First-principles data

* diamond cubic Si (Fd3̄m, #227), B_Si-Naᵢ complex, charge 0, C3v symmetry, local vibrational mode: the highest of 2: r2SCAN meta-GGA harmonic wavenumber 681 cm-1, harmonic wavenumber (64-site cell, one k-point) 686 cm-1, harmonic wavenumber (¹⁰B in place of ¹¹B at the defect's B) 710 cm-1, harmonic wavenumber (³⁰Si in place of ²⁸Si at a Si 2.07 Å from the defect's B) 679 cm-1
* trimethylsilylated α-cristobalite SiO₂(101) (2.4 OSiMe3/nm², 2.4 OH/nm²), band of the symmetric Si-C stretch of CH3 bonded to Si (mixed with the motion of the slab's own bonds; 4 modes per cell), A_cell = 1.6 nm²: rev-vdW-DF2 (remark: such values missed their lab check in r2SCAN+rVV10; one of several forms of this termination; less sure, as it couples to atoms that were held) harmonic wavenumber (intensity-weighted mean) 582 cm-1